WMn4Al [No. 216] | MACE-MPA-0 (machine-learned potential) | longitudinal speed of sound in a polycrystal: 5.843 km/s | transverse speed of sound in a polycrystal: 2.901 km/s | elastic Debye temperature: 420.4 K
Cu3IrZn8 [No. 221] | PET-OMat-S (machine-learned potential) | longitudinal speed of sound in a polycrystal: 3.357 km/s | transverse speed of sound in a polycrystal: 1.044 km/s | elastic Debye temperature: 138.7 K
TaCo2 [No. 12] | GGA-PBEsol | longitudinal speed of sound in a polycrystal: 5.462 km/s | transverse speed of sound in a polycrystal: 2.833 km/s | elastic Debye temperature: 408.3 K
IrNi7 [No. 225] | MACE-MPA-0 (machine-learned potential) | longitudinal speed of sound in a polycrystal: 5.833 km/s | transverse speed of sound in a polycrystal: 3.093 km/s | elastic Debye temperature: 456.4 K
LiNbRuGe [No. 216] | PET-OMat-S+D3(BJ) (machine-learned potential) | longitudinal speed of sound in a polycrystal: 6.036 km/s | transverse speed of sound in a polycrystal: 3.298 km/s | elastic Debye temperature: 456.0 K
MnCoAl4O8 [F-43m] | PET-OMat-S (machine-learned potential) (remark: not the ground state) | longitudinal speed of sound in a polycrystal: 8.182 km/s | transverse speed of sound in a polycrystal: 4.126 km/s | elastic Debye temperature: 639.5 K
MgZrPdAg [No. 216], in the MgZrPdZn lattice | PET-OMat-S (machine-learned potential) | longitudinal speed of sound in a polycrystal: 4.595 km/s | transverse speed of sound in a polycrystal: 1.928 km/s | elastic Debye temperature: 249.5 K
AlB2-type CrB2 [P6/mmm] | r2SCAN meta-GGA | longitudinal speed of sound in a polycrystal: 9.886 km/s | transverse speed of sound in a polycrystal: 6.160 km/s | elastic Debye temperature: 1017 K [lab value: Debye temperature 690 K (calorimetric, low temperature, acoustic modes only convention, low-temperature heat capacity)]
Pd7Cu [No. 225] | EAM (force field) | longitudinal speed of sound in a polycrystal: 4.693 km/s | transverse speed of sound in a polycrystal: 2.089 km/s | elastic Debye temperature: 288.3 K
Fe4Co3Mn [No. 47] | GGA-PBEsol (remark: doubtful) | longitudinal speed of sound in a polycrystal: 6.488 km/s | transverse speed of sound in a polycrystal: 3.890 km/s | elastic Debye temperature: 588.8 K
ZrMnIrSn [F-43m], on the lattice of TiMnIrSn | GGA-PBEsol (remark: doubtful) | longitudinal speed of sound in a polycrystal: 6.032 km/s | transverse speed of sound in a polycrystal: 3.127 km/s | elastic Debye temperature: 426.2 K
ZrAgZn2 [No. 225] | PET-OMat-S (machine-learned potential) | longitudinal speed of sound in a polycrystal: 4.381 km/s | transverse speed of sound in a polycrystal: 2.211 km/s | elastic Debye temperature: 286.8 K
Nb4Mn4Ni4Zn3Ga [No. 215] | MACE-MPA-0 (machine-learned potential) | longitudinal speed of sound in a polycrystal: 5.117 km/s | transverse speed of sound in a polycrystal: 2.395 km/s | elastic Debye temperature: 334.8 K
ZrRuCoAl [No. 216] | PET-OMat-S (machine-learned potential) | longitudinal speed of sound in a polycrystal: 6.127 km/s | transverse speed of sound in a polycrystal: 3.335 km/s | elastic Debye temperature: 451.7 K
Ba2NbIrO6 [No. 225] | SevenNet-l3i5 (machine-learned potential) | longitudinal speed of sound in a polycrystal: 5.644 km/s | transverse speed of sound in a polycrystal: 2.954 km/s | elastic Debye temperature: 409.4 K
TiAg5 [No. 65] | GGA-PBEsol | longitudinal speed of sound in a polycrystal: 4.167 km/s | transverse speed of sound in a polycrystal: 1.947 km/s | elastic Debye temperature: 255.6 K